Ti substituting for Mo at the coincidence interface of tetragonal MoSi2(110) with Ti-terminated TiN(111), substitutional at the most loosely packed Mo site, 0.71 nm² per solute, 4:9 supercell matching, rotation 0.1°, in-plane strain in TiN of 0.9% and 0.6% by r²SCAN (remark: not checked against measurements; an idealized interface, with no sites tried inside the TiN; may not be fully relaxed) => energy change on moving the solute from a substitutional site in bulk MoSi2 to the segregation site -0.24 eV